Simulation summary

PBEsol run on PbSe, sheet finished: EA = 3.30 eV
PBE run on Hg₆Si₂O₇, two-dimensional structure, uniaxially strained by -2.4% along a shortest lattice vector finished: EA = 3.57 eV
SCAN run on Mo2S3Se, sheet (remark: doubtful) finished: EA = 4.15 eV
r2SCAN run on InGaSSe, two-dimensional structure, uniaxial strain εyy = +2.4%, y in-plane and ⊥ shortest lattice vector finished: EA = 4.66 eV
rev-vdW-DF2 run on Sn₂SSe, two-dimensional structure (remark: doubtful) finished: EA = 3.43 eV
r2SCAN run on platinum diselenide, two-dimensional structure, uniaxial strain εyy = +0.5%, y in-plane and ⊥ shortest lattice vector finished: EA = 4.39 eV
PBEsol run on tungsten telluride, two-dimensional structure, uniaxial strain εyy = +0.8%, y in-plane and ⊥ shortest lattice vector finished: EA = 3.59 eV
PBEsol run on InGa₅Te₆, two-dimensional structure, in-plane εxx = εyy = -1.2% finished: EA = 3.54 eV
PBEsol run on HfZrSe4, sheet, +2% biaxial strain in its plane finished: EA = 5.12 eV
HSEsol run on SnGeBi₄Te₈, two-dimensional structure, uniaxial strain εyy = -1%, y in-plane and ⊥ shortest lattice vector (remark: doubtful) finished: EA = 4.88 eV
PBEsol+D3(BJ) run on SnSSe, two-dimensional structure (remark: doubtful) finished: EA = 5.51 eV
PBE+D3 run on Bi₃SbS₃Te₃, two-dimensional structure, in-plane εxx = εyy = +1% (remark: doubtful) finished: EA = 4.81 eV
RPBE run on zirconium diselenide, two-dimensional structure finished: EA = 4.97 eV
LDA run on WMoS₄, two-dimensional structure, in-plane εxx = εyy = +0.5% finished: EA = 4.25 eV
HSEsol run on germanium monosulfide, two-dimensional structure, ΔL/L0 = +2.4% along the in-plane direction orthogonal to a shortest lattice vector, other dimensions clamped finished: EA = 3.13 eV
r²SCAN+rVV10 run on GeSb₂S₄, two-dimensional structure (remark: doubtful) finished: EA = 4.82 eV
PBE run on MnBi₂Te₄, two-dimensional structure finished: EA = 4.06 eV
PBE run on In₂TaNbP₄Br₄, two-dimensional structure (remark: doubtful) finished: EA = 5.43 eV
HSE06@PBE run on InGaS₂, two-dimensional structure, lattice fixed to that of InGaSe₂ (remark: doubtful) finished: EA = 4.70 eV
HSE06@PBE run on antimony sulfide, two-dimensional structure, uniaxially strained by -0.8% along a shortest lattice vector finished: EA = 4.95 eV
HSE06@PBE run on W2Se3S, sheet, +2.4% biaxial strain in its plane (remark: doubtful) finished: EA = 3.50 eV
HSE06@PBE run on In₃GaSe₃S, two-dimensional structure finished: EA = 4.01 eV
PBEsol run on boron nitride, two-dimensional structure finished: EA = 1.25 eV
r2SCAN run on Sn₃PtS₈, two-dimensional structure finished: EA = 5.02 eV
PBE+D3(BJ) run on InGaSe₂, two-dimensional structure (remark: doubtful) finished: EA = 4.22 eV
PBE run on BiAsSe₂Te, two-dimensional structure finished: EA = 4.95 eV
HSE03 run on AsSbS₃, two-dimensional structure (remark: doubtful) finished: EA = 4.71 eV
LDA run on Ga₆Te₃SeS₂, two-dimensional structure (remark: doubtful) finished: EA = 4.32 eV
HSEsol run on BiSbSe₃, two-dimensional structure, in-plane εxx = εyy = +2% finished: EA = 5.38 eV
LAK run on MoSSe, two-dimensional structure (remark: doubtful) finished: EA = 4.73 eV
PBEsol run on WMoS₂Se₂, two-dimensional structure, in-plane εxx = εyy = +2.25% finished: EA = 4.20 eV
PBE+D3(BJ) run on BiInS₃, two-dimensional structure (remark: doubtful) finished: EA = 4.71 eV